ordered Ge0.75Si0.25 in R-3 was studied in r²SCANh, where its magnetic moment per atom equals 0.00 μB per atom.

Within Meep, on r²SCAN+U, TiNb2O3 in P4/mmm (gap: HSE06, wavelength: 310, period: 100, width: 30, height: 150) is found to have an extinction ratio of the wire-grid polarizer at 310 nm of 17.9 dB and a wire grid polariser transmission at 310 nm of 54 %.